Within r2SCAN shifted to the HSE06 gap, La4N2Se2S (space group #12) is found to have a refractive index at 589 nm at 10° to the c axis of 2.77, a refractive index n along [010] at λ = 589 nm of 2.81 and an index of refraction at 589 nm approximately perpendicular to the bc-plane of 2.89.
Ca2MgIr2Sn3 (space group Cm) was studied in DFT (r2SCAN), where its bulk resistivity times mean free path along the axis where the product is largest equals 29.3 ×10⁻¹⁶ Ω m².
Within DFT (r2SCAN), V12PdGe3 (space group #47) is found to have a magnetic moment per atom of 0.00 μB/atom.
(NH4)2V3O8 (space group #100) was studied in r2SCAN+U+rVV10, where its effective density of states for holes at T = 300 K equals 4.7e+20 per cm³, its E(VB) − E(VB−1) in the spin channel of the valence-band maximum equals 0.00 eV and its energy separation between the spin-up and spin-down valence-band maxima equals 2.12 eV.